Computed values

Q: What does GGA-PBEsol give for a Ca atom occupying a Rb lattice site (Ca_Rb) in RbKS (Pnma) (on 1 of 8 sublattice sites)?
A: The cell spin magnetic moment is 0.926 Bohr magnetons and the highest spin magnetic moment among all atomic sites is 0.107 Bohr magnetons.

Q: What does BLYP give for a N atom occupying an O lattice site (N_O) (site 1 of 4) in ordered Mg0.25Zn0.75O (Pmc21) (N doping level: 6.25%)?
A: The cell spin magnetic moment is 1 Bohr magnetons and the highest spin magnetic moment among all atomic sites is 0.624 Bohr magnetons.